Computed values

| Formula | Functional | Remark | Result |
|---|---|---|---|
| gas-phase reaction MoI3 + NH3 → MoI2(NH2) + HI | ωB97M(2)//PBE0-D3(BJ) | not checked against measurements | molar enthalpy of reaction, Δ_rH_m, at 298 K 54.8 kJ/mol |
| surface dissociation step SiFI* + * → SiF* + I* on Co/Si-terminated CoSi(100) | harmonic transition-state theory on r²SCAN+rVV10//rev-vdW-DF2 | the same calculation in rev-vdW-DF2 missed its lab check on barriers; the slab's lower magnetic state isn't used | log10 kf(200 °C) in s⁻¹ 10.1; log10 kf(300 °C) in s⁻¹ 10.5; log10 kf(400 °C) in s⁻¹ 10.8; log10 of the reverse rate constant in s⁻¹ at 300 °C, per site at unit coverages 11.9 |